## Si vacancy near the interface of nitrided SiO2 on the polar faces of 4H-SiC, 3.2 Å into the 4H-SiC from interface 1, the Si face, (0001), of 4H-SiC against nitrided SiO2
TASK results
remark: one site in one model; the same calculation in HSE06 missed its lab check
-2/-3 trap level above the valence band edge of 4H-SiC: 2.40 eV
-3/-4 trap level above the valence band edge of 4H-SiC: 2.92 eV